| formula | symmetry | theory | result |
|---|---|---|---|
| Cs3KAu4 | Im-3m | r2SCAN meta-GGA | density ρ 6.819 g/cm³; mean nearest-neighbour (NN) spacing 3.646 Å; a-axis lattice constant 8.420 Å; avg. distance from Cs to its 8 NNs 3.646 Å; avg. distance from K to its 8 NNs 3.646 Å |
| GdIn | R-3m | GGA-PBEsol | density ρ 8.621 g/cm³; mean nearest-neighbour (NN) spacing 3.240 Å; avg. distance from Gd to its 8 NNs 3.241 Å |
| Mg2O5SrZn2 | C2/m | r2SCAN meta-GGA | density ρ 5.082 g/cm³; mean nearest-neighbour (NN) spacing 2.110 Å; a-axis lattice constant 9.995 Å; lattice constant b 3.080 Å; c 8.137 Å; lattice angle β of the conventional cell 115.1 ° |
| CaMgHg2Zn3S7 | Cm | HSE06 hybrid DFT | density ρ 4.502 g/cm³; mean nearest-neighbour (NN) spacing 2.410 Å; a-axis lattice constant 29.26 Å; lattice constant b 4.028 Å; c 5.650 Å; lattice angle β of the conventional cell 101.0 ° |